Calculated properties

With r2SCAN on r2SCAN+rVV10 geometries, we obtain for a Mo atom (bonded to 2 O and 2 Cl, and to Ge of the surface) of intact adsorbed MoO2Cl2 on buckled-dimer Si0.5Ge0.5(100)p(2×2) surface without adsorbates (areal coverage of 0.82 per square nanometer) (remark: one random arrangement of the alloy; at best metastable, as a reacted form is lower) a Bader charge on Mo in the ground state of 2.09 e. Calculations on C on S's site next to P on S's site in 2H-MoS2 (P63/mmc) (2H polytype, at the measured lattice, charge -1) with r2SCAN meta-GGA yield a mean Bader charge per atom for 3 Mo atoms lying 1.9 Å from the defect center of 1.26 e, a mean Bader charge per atom for 6 S atoms lying 3.4 Å from the defect center of -0.66 e and a mean Bader charge per atom for 5 S atoms lying 3.7 Å from the defect center of -0.66 e. Calculations on vacancy-mediated Mo diffusion in cubic gold dialuminide (AuAl2) (Fm-3m, cubic) (on the Al sublattice, in a pair with one Al vacancy) with r2SCAN meta-GGA yield a QTAIM charge of Mo in the ground-state configuration of -0.84 e, a local magnetic moment on Mo in the most stable configuration of 0.19 Bohr magnetons, a ΔV_rel (ground state) of -0.5 Å^3, a minimum Mo-Al distance in the ground state of 2.65 Å and a minimum Mo-Au distance in the ground state of 2.96 Å. Calculations on a Mo atom (in Cl4Mo; bonded to 4 Cl, and to 3 Ti of the surface) of the adsorbed product of the step MoCl5 → MoCl4* + Cl* on bare Ti(0001) (coverage 0.84 per nm²) with r2SCAN on r2SCAN+rVV10 geometries (remark: the product may have lower forms) yield a Bader charge on Mo in the ground state of 0.22 e, a final-state Bader charge of Mo, including the core-hole charge of 0.04 e and a screening electrons gained by the adsorbate with the core hole (Bader count, which overstates charge transfer) of 1.07. Calculations on an added Mo atom in a-CaMgSi2O6 (total cell charge +3, mean over cells of the lowest-energy site) with r2SCAN meta-GGA (remark: a learned potential made the glass) yield a Mo Bader charge of 1.92 e and a net magnetic moment (spin) of 3 Bohr magnetons. With r2SCAN on r2SCAN+rVV10 geometries, we obtain for a Mo atom (bonded to 6 F, and to O of the surface) of intact adsorbed MoF6 on bare β-Ga2O3 (010) surface (areal coverage of 0.73 per square nanometer) (remark: the surface is metastable, as it has a lower form; partly dissociated, with a bond stretched by over 18%; at best metastable, as a reacted form is lower; a bond of the surface opens) a Bader charge on Mo in the ground state of 3.04 e. Calculations on a Mo atom (bonded to 6 F, and to O of the surface) of intact adsorbed MoF6 on hydroxylated anatase TiO2(001) at a terminal OH coverage of 4.7 nm⁻² (areal coverage of 0.78 per square nanometer) with r2SCAN on r2SCAN+rVV10 geometries (remark: the real surface's full reconstruction is left out; at best metastable, as a reacted form is lower) yield a Bader charge on Mo in the ground state of 3.10 e. With r2SCAN on r2SCAN+rVV10 geometries, we obtain for a Mo atom (in Cl2MoO; bonded to O and 2 Cl, and to 2 Rh of the surface) of reacted MoOCl4 (split into Cl2MoO (on Rh) and 2 × Cl (on Rh)) on bare Rh(111) (coverage 1.01 per nm²) (remark: other products may be lower) a Bader charge on Mo in the ground state of 1.76 e, a final-state Bader charge of Mo, including the core-hole charge of 1.31 e and a screening electrons gained by the adsorbate with the core hole (Bader count, which overstates charge transfer) of 1.23.